## pristine tetragonal SrTiO3(001) with SrO termination, etch step *OH + *OH → *O + H2O(g) (H2O forming from OH and a neighbouring OH; once the site has reacted with 2 HCl), 1.21 nm² surface cell
HSE06-D3(BJ)//r²SCAN+rVV10 results
remark: not checked against measurements; the initial surface may have a lower form
reaction energy (to the separated products): 1.54 eV

## interstitial H in the Rh(100) subsurface, H coverage of 1.7 atoms/nm², most favorable site 2.15 to 4.3 Å beneath the surface
rev-vdW-DF2 results
vibrational frequency of H in the fixed host (lowest of three modes): 597 cm⁻¹
vibrational frequency of H in the fixed host (middle of three modes): 627 cm⁻¹
vibrational frequency of H in the fixed host (highest of three modes): 635 cm⁻¹

## gas-phase dissociation CH2C≡CH → CH2C + CH, parent molecule: propargyl radical
ωB97M-V//ωB97X-D3(BJ) results
remark: not checked against measurements
bond dissociation energy at 0 K: 6.63 eV

## formation of the InCl(OCH2CF3)⁺/Cl⁻ ion pair in electron collisions with free InCl2(OCH2CF3) molecules
PBE0-D3(BJ)//ωB97X-D3(BJ) results
remark: not checked against measurements
thermochemical threshold energy at 0 K: 7.87 eV

## F on O's site in amorphous In-Ga oxide (In:Ga = 1:1), at an O site originally bonded to Ga at 1.84 Å, Ga at 1.84 Å, In at 2.18 Å, Fermi level at the conduction band minimum, against ½F2 and ½O2
DD-PBE0 results
remark: a learned potential made the glass; not checked against measurements; one site in one model
formation energy (charge +1): 0.09 eV
formation energy (charge -1): 0.61 eV

## the reaction SiBrCl* → SiCl* + Br* on Si-terminated tetragonal WSi2(112)
RPBE//rev-vdW-DF2 results
activation barrier from the adsorbed reactant: 0.19 eV

## the reaction CH3C(CH3)OH* → CH3C(CH2)OH* + H* on Co(0001)
RPBE//rev-vdW-DF2 results
remark: not checked against measurements
reaction energy (each species adsorbed separately): -0.36 eV

## wurtzite GaN, fluorine interstitial (F_i), charge +1, atom: F with 1 N at 1.52 Å and 1 Ga at 1.92 Å, part of the defect
HSE06 ΔSCF on r²SCAN geometries results
remark: such values missed their lab check, which had only other elements
core-level F 1s binding-energy shift (relative to F on N's site at charge +2): -0.12 eV

## aqueous cleavage of the Si-O bond of Si(OSi(OH)3)2F-OSi(OH)3 (a cluster model of SiO2) by HF2⁻, 3 added explicit waters, c(etchant) = 1 mol/L, along the associative path
LC-ωPBE-D3(BJ)/SMD//B3LYP-D4 results
remark: this method missed its lab check
Gibbs energy barrier at 25 °C (largest rise from the reactants or any minimum reached first): 52.1 kJ/mol
log10 of the Eyring rate per bond in s⁻¹ (25 °C, 1 mol/L of etchant): 3.7

## In-Ga-Zn oxide (amorphous, 1:2:1 metal atomic ratio), O atom (neighbours Zn at 1.93 Å (which has 4 O), Ga at 1.96 Å (4 O), In at 2.14 Å (5 O), In at 2.58 Å (6 O); 2.04 Å from the defect) at an O vacancy holding one H (charge -1; as H on metal; the missing O was bonded to 1 In, 2 Ga and 1 Zn; nearest metals Ga at 1.8 Å, In at 2.0 Å, In at 2.2 Å, Zn at 2.5 Å and In at 3.2 Å)
LAK ΔSCF on r²SCAN geometries results
remark: not checked against measurements; a learned potential made the glass; the structure isn't a minimum in HSE06; metals trap two of the electrons, and in HSE06 such forms are almost never as stable as charge +1; without the cell's charged background, about 0.2 eV higher per unit of positive charge
core-level O 1s binding-energy shift (relative to its element's mean in the defect-free film): -1.01 eV

## W(110)/a-Al2O3/W(110) MIM structure with 6.2 added oxygen atoms per nm², O atom (bonded to 3 Al at 1.78 to 1.91 Å; 3.7 Å into the amorphous Al2O3 from the electrode's outer plane) in a stack
DFT-r2SCAN results
remark: one small model of the interface; the stack has a lower, rebuilt form
Bader charge of O (ground state): -1.72 e
gain of electrons on the atom with a core hole (in the bands within about 1 eV of the Fermi level): 0.00

## CuAl2 (I4/mcm), free-standing 1.84 nm thick (110) film, 17-layer slab, Al-terminated on both sides, outermost Al–Al interlayer spacing 1.35 Å before relaxation, ordered F adlayer on the top surface at 4.9 atoms/nm², transport along [1-1-1] at 300 K
PBEsol on rescaled r²SCAN geometries results
remark: not checked against measurements
ballistic conductance per width: 14.8 G₀/nm
ballistic conductance per cross-sectional area: 0.624 ×10¹⁵ S/m²
ratio to the bulk's ballistic conductance per area: 0.635
ratio to the bulk's conductivity (at the same constant relaxation time): 0.452
ratio to the clean film's ballistic conductance (along the same crystal direction): 0.774

## alpha-Al2O3 (R-3c), interstitial O, charge +1, spin 1/2, about C1 symmetry, nucleus: Al with 6 O at 1.81 to 1.98 Å, 2.44 Å from the atom with the most spin
DFT-HSE06 results
remark: the isotropic part lacks core polarization
principal ²⁷Al hyperfine value (smallest in size): 3.33 MHz
principal ²⁷Al hyperfine value (middle in size): 3.57 MHz
principal ²⁷Al hyperfine value (largest in size): 8.30 MHz

## O vacancy in an Mo(110)/amorphous SiO2/Mo(110) stack with 1.8 more O per nm², distance to the outermost electrode plane 8.1 Å, interface 1, in am-SiO2, coordination 2 Si, sheet density 8.9×10¹³ cm⁻²
DFT-r2SCAN results
remark: one site in one model; not checked against measurements
formation energy at the electrode's Fermi level (against O2 molecules): 5.58 eV
scavenging energy to move this site's O into the electrode (negative if favourable) (between the electrode's inner atoms): 4.61 eV
energy to move this site's O to the nearer interface (negative if favourable): 1.45 eV

## HF2⁻-induced splitting of the Al–O bond in a water-solvated aluminum silicate cluster (Al(OH)2(H2O)-OSi(OH)3), 3 additional explicit water molecules, 1 M etchant, pathway in which the metal first binds the incoming group
DLPNO-CCSD(T)/CBS//B3LYP-D4 plus ωB97M-V/SMD solvation results
remark: this method missed its lab check; the metal has fewer neighbors than in many solids, so may react far more easily than its film; the metal may hold too few waters; ωB97M-V's barriers on metals are below measured ones; forms with a further bridge, which can be much lower, were left out
Gibbs energy barrier at 25 °C (largest rise from the reactants or any minimum reached first): 69.7 kJ/mol
log10 of the Eyring rate per bond in s⁻¹ (25 °C, 1 mol/L of etchant): 0.6

## dehydrated a-SiO2 surface carrying free OH groups (1.4 per nm²) alongside strained, exposed Si atoms, Zr atom (bonded to 4 Cl, and to O of the surface) of intact adsorbed ZrCl4, surface concentration Γ = 0.69 nm⁻²
r²SCAN ΔSCF on r²SCAN+rVV10 geometries results
remark: not checked against measurements; one small patch, and a learned potential made the glass; the surface is metastable, as it has a lower form; at best metastable, as a reacted form is lower; less sure for a transition metal in a compound
core-level Zr 3d5/2 binding-energy shift (relative to Zr bonded to 4 Cl in gaseous ZrCl4): -1.05 eV
initial-state part of the Zr 3d5/2 shift (relative to Zr bonded to 4 Cl in gaseous ZrCl4): -0.33 eV
final-state (screening) part of the Zr 3d5/2 shift (relative to Zr bonded to 4 Cl in gaseous ZrCl4): -0.72 eV

## 4H-SiC (P63mc), fluorine replacing carbon (F_C), at the k site of the C sublattice, magnetization 1 μB (charge state 0) and 0 μB (charge state -1), metastable geometry in charge state -1
DFT-r2SCAN results
remark: one charge would lose its carrier to a band; such values missed their lab check
relaxation energy (charge 0, from the geometry of charge -1): 0.48 eV
Huang Rhys factor (charge 0, from the geometry of charge -1): 9.8
effective phonon energy (charge 0, along the 0/-1 configuration coordinate): 43 meV
relaxation energy (charge -1, from the geometry of charge 0): 0.31 eV
Huang Rhys factor (charge -1, from the geometry of charge 0): 5.6
effective phonon energy (charge -1, along the 0/-1 configuration coordinate): 45 meV

## amorphous In-Ga-Zn oxide (In:Ga:Zn = 3:1:2), In atom (bonded to 5 O; 2.84 Å from the defect) at an O vacancy holding one H (charge -1; as H on metal; the missing O was bonded to 2 In and 2 Zn; nearest metals In at 1.3 Å, In at 1.7 Å, In at 2.8 Å, Zn at 3.8 Å and Ga at 3.8 Å)
HSE06 on r²SCAN geometries results
remark: such values missed their lab check, which had only other elements; a learned potential made the glass; metals trap two of the electrons, and in HSE06 such forms are almost never as stable as charge +1
quadrupole coupling C_Q of ¹¹⁵In: 457 MHz

## hydroxylated monoclinic HfO2(-111), with 2.3 terminal OH and 2.3 bridging OH per nm², B atom (in B2H6; bonded to 3 H, and to O of the surface) of reacted B2H6 (rearranged), coverage 0.76 per nm²
r²SCAN ΔSCF on r²SCAN+rVV10 geometries results
remark: its lab check passed, but had no case like this; other products may be lower
core-level B 1s binding energy (from the vacuum level of the adsorbate-free surface, calibrated to one measured line): 195.62 eV

## cleavage of the SiBr2I–Cl bond in gas-phase SiClBr2I
CCSD(T)//ωB97X-D3(BJ) results
remark: not checked against measurements
bond dissociation energy at 0 K: 4.42 eV

## the aqueous equilibrium [Ir(NH3)4(H2O)2]³⁺ + NH3 ⇌ [Ir(NH3)5(H2O)]³⁺ + H2O
PBE0-D3(BJ)/SMD//B3LYP-D4 with no outer waters results
remark: the same calculation in ωB97M-V/SMD missed its lab check; the method's mean absolute error on like measurements is 8.8 log units
log10 of the binding constant at 25 °C: 12.7

## aqueous [RuF(H2O)5]⁺, octahedral, singlet
B3LYP-D4/C-PCM with no outer waters results
highest harmonic wavenumber: 3809 cm-1

## Os (P63/mmc)
TASK results
remark: not checked against measurements
product ρλ of resistivity and mean free path (constant mean free path, along a): 6.44 ×10⁻¹⁶ Ω m²
product ρλ of resistivity and mean free path (constant mean free path, along c): 4.33 ×10⁻¹⁶ Ω m²
product ρλ of resistivity and mean free path (constant mean free path, averaged over directions): 5.54 ×10⁻¹⁶ Ω m²

## gas-phase dissociation Ru(acac)2⁺ → Ru(acac) + acac⁺ (rearranged), acac: acetylacetonato
ωB97M-V//ωB97X-D3(BJ) results
remark: not checked against measurements; a ground state's spin is unsure
dissociation energy at 0 K: 6.16 eV

## amorphous SiN:H containing 20 at.% hydrogen (modeled as Si44N62H26), reaction Si-H + H2O → Si-OH + H2 of one molecule with one Si-H bond, for a single site chosen for its low-energy transition state, bond length 1.48 Å, the Si under attack bound to 1 H and 3 N and the departing H to 1 Si
PBE0-D3(BJ) on r²SCAN+rVV10 geometries results
remark: the glass is a bond-switching model
computed gap of the cell at Γ (before the molecule comes): 5.73 eV
computed gap of the cell at Γ (with the molecule beside it, before it reacts): 5.81 eV
computed gap of the cell at Γ (at the transition state): 5.93 eV
computed gap of the cell at Γ (in the product): 5.76 eV

## nitrogen-on-oxygen substitutional defect in amorphous indium-gallium-zinc oxide (In:Ga:Zn molar ratio of 1:1:2), at an O site originally bonded to In at 2.04 Å, Zn at 2.07 Å, Zn at 2.10 Å, In at 2.17 Å, Fermi level at the conduction band minimum, against ½N2 and ½O2
DFT-r2SCAN results
remark: a learned potential made the glass; not checked against measurements, and a related check on crystals missed; one site in one model
formation energy (charge +1): 5.00 eV
formation energy (charge -1): 3.91 eV

## inward migration of N at the RuAl(100) surface with Al termination, θ_N = 9.8 nm⁻² (7 atoms/cell), least-bound adatom, IS: lowest on-surface minimum, FS: lowest subsurface minimum at depth ≤ 2.15 Å, rest of the adlayer still adsorbed
BEEF-vdW on rescaled rev-vdW-DF2 geometries results
remark: not checked against measurements
overall barrier (without zero-point energy): 3.36 eV

## CoSi (P213), randomly placed C atoms on Si sites, 3.1 per 100 lattice sites, or 6% of the Si sites
DFT-PBEsol results
density of states at the Fermi level: 0.21 states/(eV atom)

## CH3C(CH3)O(ads) on Mo(110)
RPBE//rev-vdW-DF2 results
remark: the same calculation in rev-vdW-DF2 missed its lab check on binding energies
harmonic free energy of adsorption at 10 Pa (200 °C): 0.68 eV
harmonic free energy of adsorption at 10 Pa (300 °C): 0.96 eV
harmonic free energy of adsorption at 10 Pa (400 °C): 1.24 eV

## otherwise H-passivated Si(001)-2×1 surface, reaction Ge2H5* → GeH* + GeH4(g) (elimination from an adsorbed fragment; the group's GeH3 leaves with one of its own H atoms) at the two atoms of one dimer (Ge-Ge2H5 and Ge-H), 2.36 nm² surface cell
ωB97M-V//r²SCAN+rVV10 with a CCSD(T) cluster correction results
remark: not checked against measurements; the saddle covers only part of the step
activation barrier (from the start of the path): 1.64 eV
reverse barrier (from an intermediate): 0.22 eV
overall barrier (largest rise from any state to a later one, desorption included): 1.74 eV

## organosilica glass (SiCOH) with Si:CH3 = 3:2 (model composition Si27C18O45H54), reaction Si-CH3 + HCl → Si-Cl + CH4 of one molecule with one Si-CH3 bond, a single typical 1.84 Å bond between the attacked Si (bound to 3 O, 1 C) and the leaving C (bound to 3 H, 1 Si, angles to the bond 107°, 112°, 113°)
transition-state theory on r²SCAN+rVV10 results
remark: not checked against measurements; the glass is a bond-switching model; no tunnelling or back reaction
log10 of the prefactor in s⁻¹ (including the zero-point term, 900 °C): 12.4

## the aqueous equilibrium [Co(H2O)6]³⁺ + C3H3N2⁻ ⇌ [Co(C3H3N2)(H2O)5]²⁺ + H2O, ligand, in any protonation state: imidazole
r²SCAN-D4/SMD//B3LYP-D4 with no outer waters results
remark: the same calculation in ωB97M-V/SMD missed its lab check; the method's mean absolute error on like measurements is 8.8 log units; a ligand is largely a radical, so the oxidation state is only formal
log10 of the binding constant at 25 °C: 26.9